With r²SCAN, we obtain for MgSnP2 [I-42d] (remark: without LO-TO splitting) a top zone-centre optical mode of 365 1/cm.

Calculations on InZnAgMn [P4mm, no. 99] (uniaxial strain ε = -1.5% along [110]) with r²SCAN yield a lowest optical phonon frequency at Γ (imaginary shown as negative) of 73.39 1/cm.

Calculations on Ba2Br5 [Ibam, no. 72] with HSE12 yield an average volume per atom of 33.1 A^3/atom.

With r²SCAN, we obtain for Al3Ni4Nb2Ge3 [I4/mmm, no. 139] (at 20 GPa) a unit cell dimension a of 3.912 Å, a c lattice constant of 19.09 Å, a theoretical density of 8.175 g/cc, an average nearest-neighbor distance of 2.463 Å, a minimum distance from Nb to its nearest neighbors of 2.748 Å and a longest Nb bond length in the first coordination shell of 2.784 Å.

With WC, we obtain for Al3PAsSb [C222_1, no. 20] a directionally averaged hole effective mass (harmonic mean) of 0.286 mₑ.

Calculations on SrGeAs2O8 [C2/m, no. 12] with MACE-MPA-0 (machine-learned potential) yield an arithmetic mean of the Voigt and Reuss shear moduli of 41.08 GPa, a VRH Young's modulus of 100.8 GPa, a ν_H of 0.227, a polycrystalline longitudinal elastic wave velocity v_l of 5.165 km/s, an aggregate shear-wave velocity V_S of 3.070 km/s and a Debye temperature from elastic constants of 420.8 K.

With PBEsol, we obtain for WHf5 [P4/mmm, no. 123] a compression modulus of 122 GPa.

With rVV10, we obtain for CuSe [Pmmn] (on the lattice of CuTe) a lowest optical phonon frequency at Γ (imaginary shown as negative) of 86.13 1/cm.

Calculations on LiN3 [R-3m] with BLYP+D3(BJ) (remark: doubtful) yield a directionally averaged hole effective mass (harmonic mean) of 1.988 mₑ.

Calculations on Sn2LaBaGe2 [P-3m1, no. 164] with PBEsol yield an average volume per atom of 28.6 A^3/atom.

With vdW-DF2, we obtain for Al4AgNiIr2 [Cmmm, no. 65] an E_form of -0.60 eV per atom.

With PBEsol, we obtain for YRbTe2 [R-3m, no. 166] an elastic tensor component C13 of 19.22 GPa, an elastic tensor component C33 of 51.12 GPa, an elastic tensor component C44 of 20.42 GPa, a ν_H of 0.252, a polycrystalline longitudinal elastic wave velocity v_l of 3.291 km/s and an aggregate shear-wave velocity V_S of 1.895 km/s.